First-principles data

optB88-vdW gives Ta substituting for Nb in NbIr (P4/mmm) (1 in 16) a D(E) averaged from about 0.4 eV below to about 0.4 eV above EF of 0.838 states/eV per atom.
GGA-PBEsol gives the point defect Rh(Ir) (13-fold site) in Ir3Si (No. 140) (16.7% Rh) a D(E) averaged from about 0.4 eV below to about 0.4 eV above EF of 0.645 states/eV per atom.
HSEsol gives Nb8Pd (No. 139) a D(E) averaged from about 0.4 eV below to about 0.4 eV above EF of 0.719 states/eV per atom.
r²SCAN predicts that Nb2CoIr5 (I4/mmm) has a D(E) averaged from about 0.4 eV below to about 0.4 eV above EF of 0.474 states/eV per atom and a mixing energy relative to NbIr3 and NbCo3 in the Pm-3m structure of 9.528 meV/atom.
MS2 gives the point defect Ga(Ge) in CaScCu2Ge2 (No. 164) (25% Ga) a D(E) averaged from about 0.4 eV below to about 0.4 eV above EF of 0.370 states/eV per atom.
GAM predicts that Ba4Zn2AgAl (No. 25) has a D(E) averaged from about 0.4 eV below to about 0.4 eV above EF of 0.939 states/eV per atom.
LDA predicts that the point defect V(I)^0 (site 1 of 3) in La6Ge3I5 (No. 2) (28-atom cell) has a D(E) averaged from about 0.4 eV below to about 0.4 eV above EF of 0.345 states/eV per atom.
GGA-PBEsol gives the point defect Mn(Cr) (site 2 of 2) in CrTiTaC3 (No. 8) (1 in 4) (remark: doubtful: the cells may differ in a second way, such as a distortion that only some of them made, so their differences needn't come from the stated change) a D(E) averaged from about 0.4 eV below to about 0.4 eV above EF of 0.313 states/eV per atom, a spin polarisation of the electronic states near the Fermi level of 4.82 %, a cell spin magnetic moment of 3.209 Bohr magnetons and a maximum spin magnetic moment on a single atom of 1.986 Bohr magnetons.
GGA-PBEsol predicts that TaV3Ga2C2 (No. 156) has a D(E) averaged from about 0.4 eV below to about 0.4 eV above EF of 0.532 states/eV per atom, a shear modulus (VRH average) of 128.8 GPa, an isotropic Young's modulus in the Voigt–Reuss–Hill (VRH) scheme of 315.8 GPa, an elastic stiffness coefficient c11 of 352.8 GPa, an elastic stiffness coefficient c12 of 90.18 GPa and an elastic stiffness coefficient c13 of 131.8 GPa.
HSE06 gives a neutral Se vacancy (site 2 of 4) in a sheet of Nb3ReSe8 (36-atom cell) a D(E) averaged from about 0.4 eV below to about 0.4 eV above EF of 0.156 states/eV per atom, a spin polarisation of the electronic states near the Fermi level of -30.95 %, a cell spin magnetic moment of 1.994 Bohr magnetons and a maximum spin magnetic moment on a single atom of 0.494 Bohr magnetons.
HSE12s predicts that SrRh6As4 (P-6m2) has a D(E) averaged from about 0.4 eV below to about 0.4 eV above EF of 0.371 states/eV per atom.
r2SCAN+rVV10 gives the point defect Si(Al) (next to 6 Al, 3 Co, 2 Rh and 3 Ru) in RuRhCoAl3 (No. 156) (1 in 18) a D(E) averaged from about 0.4 eV below to about 0.4 eV above EF of 0.217 states/eV per atom.
GGA-PBEsol predicts that Pd substituting for Cu in Co3Cu (P-6m2) (25% Pd) has a D(E) averaged from about 0.4 eV below to about 0.4 eV above EF of 0.974 states/eV per atom, a spin polarisation of the electronic states near the Fermi level of -53.15 %, a cell spin magnetic moment of 19.45 Bohr magnetons and a maximum spin magnetic moment on a single atom of 1.760 Bohr magnetons.
SG4 gives B substituting for C in Nb3SiC (Cmcm) (1 in 6) a D(E) averaged from about 0.4 eV below to about 0.4 eV above EF of 0.420 states/eV per atom.
HSE12 predicts that the point defect V(Al)^0 (site 4 of 7) in Hf5Al11 (No. 99) (32-atom cell) has a D(E) averaged from about 0.4 eV below to about 0.4 eV above EF of 0.281 states/eV per atom.
r²SCAN gives LaCoSi3 (I4mm) a D(E) averaged from about 0.4 eV below to about 0.4 eV above EF of 0.347 states/eV per atom.
LDA gives Ta substituting for Mo (site 1 of 3) in Mo3VS3Te5 (P1) (1 in 6) a D(E) averaged from about 0.4 eV below to about 0.4 eV above EF of 0.485 states/eV per atom.
TM gives the point defect P(C) (site 1 of 4) in Hf5ZrC4N2 (No. 156) (1 in 16) a D(E) averaged from about 0.4 eV below to about 0.4 eV above EF of 0.188 states/eV per atom.
PBEsol+D3(BJ) gives the point defect V(In)^0 (site 3 of 3) in In5S7 (No. 12) (36-atom cell) a D(E) averaged from about 0.4 eV below to about 0.4 eV above EF of 0.089 states/eV per atom.
GGA-PBEsol predicts that the point defect La(i)^0 in La2ScRh4P3 (No. 115) (30-atom cell) has a D(E) averaged from about 0.4 eV below to about 0.4 eV above EF of 0.604 states/eV per atom.
optB88-vdW predicts that IrGe4 (P3121) has a D(E) averaged from about 0.4 eV below to about 0.4 eV above EF of 0.240 states/eV per atom.
LDA predicts that Sc2Pd2Ge3 (No. 11) has a D(E) averaged from about 0.4 eV below to about 0.4 eV above EF of 0.470 states/eV per atom.
HSE06 gives the point defect Zr(Ca) (16-fold site) in Ca2Pt5P2 (No. 123) (1 in 8) a D(E) averaged from about 0.4 eV below to about 0.4 eV above EF of 0.198 states/eV per atom.
mBEEF gives MgNiAu6 (No. 123) a D(E) averaged from about 0.4 eV below to about 0.4 eV above EF of 0.451 states/eV per atom.
HSE06 predicts that Ag substituting for Si in ThSi2-type YSi2 (I41/amd) (1 in 20) has a D(E) averaged from about 0.4 eV below to about 0.4 eV above EF of 0.337 states/eV per atom.
GGA-PBEsol gives the point defect Ru(Ir) (site 1 of 2) in Ti2MnIr2NiAl2 (No. 115) (1 in 8) a D(E) averaged from about 0.4 eV below to about 0.4 eV above EF of 0.514 states/eV per atom.
BEEF-vdW predicts that the point defect Co(Zn) in Hf4ZnGaN2 (No. 187) (1 in 4) has a D(E) averaged from about 0.4 eV below to about 0.4 eV above EF of 0.423 states/eV per atom.
OFR2 gives Bi substituting for Sn in PtPd9Sn2 (P4/mmm) (1 in 4) a D(E) averaged from about 0.4 eV below to about 0.4 eV above EF of 0.944 states/eV per atom.
r²SCAN gives Ba2TiRuO6 (Fm-3m) a D(E) averaged from about 0.4 eV below to about 0.4 eV above EF of 0.552 states/eV per atom.
SOGGA11 predicts that a neutral Zn-on-Ca antisite in Ca2MgZn3 (P63/mmc) (36-atom cell) has a D(E) averaged from about 0.4 eV below to about 0.4 eV above EF of 0.523 states/eV per atom.
r2SCAN+SOC predicts that NiAs-type SnCu (P63/mmc) has a D(E) averaged from about 0.4 eV below to about 0.4 eV above EF of 0.302 states/eV per atom.
LDA predicts that RbVOI4 (No. 12) has a D(E) averaged from about 0.4 eV below to about 0.4 eV above EF of 0.465 states/eV per atom, a spin polarisation of the electronic states near the Fermi level of 37.26 % and a maximum spin magnetic moment on a single atom of 0.836 Bohr magnetons.